DFT results

According to DFT (r2SCAN), the Ta-H pair (Ta_Hf–H_i) in m-HfO2 (q = 0) (remark: such values missed their lab check) has an initial-state ΔE_B(O 1s), defective minus perfect crystal, for a single atom 1.9 Å from the defect centre (lower signed value of 2 site types there) of 0.10 eV, an O 1s BE(defective) − BE(pristine), initial state only, single atom, higher-valued of 2 kinds of site at 1.9 Å from the defect centre of 0.26 eV, an initial-state O 1s core-level binding energy shift relative to the pristine crystal for an atom 2.0 Å from the defect center of 0.46 eV, an initial-state O 1s core-level binding energy shift relative to the pristine crystal for an atom 2.1 Å from the defect center of 0.06 eV, an initial-state O 1s core-level binding energy shift relative to the pristine crystal for an atom 2.8 Å from the defect center of 0.07 eV and an initial-state O 1s core-level binding energy shift relative to the pristine crystal for an atom 2.9 Å from the defect center of 0.02 eV. At the DFT (r2SCAN) level, the Mg-Si pair (Mg_Zr–Si_Zr) in monoclinic O2Zr (#14) (q = -2) (remark: such values missed their lab check) shows an initial-state O 1s core-level binding energy shift relative to the pristine crystal for an atom 1.1 Å from the defect center of -0.34 eV, an initial-state O 1s core-level binding energy shift relative to the pristine crystal for an atom 1.5 Å from the defect center of -0.33 eV, an initial-state ΔE_B(O 1s), defective minus perfect crystal, for a single atom 2.5 Å from the defect centre (lower signed value of 2 site types there) of -0.86 eV, an O 1s BE(defective) − BE(pristine), initial state only, single atom, higher-valued of 2 kinds of site at 2.5 Å from the defect centre of -0.57 eV, an initial-state O 1s core-level binding energy shift relative to the pristine crystal for an atom 2.6 Å from the defect center of 0.13 eV and an initial-state ΔE_B(O 1s), defective minus perfect crystal, for a single atom 2.8 Å from the defect centre (lower signed value of 2 site types there) of -0.62 eV.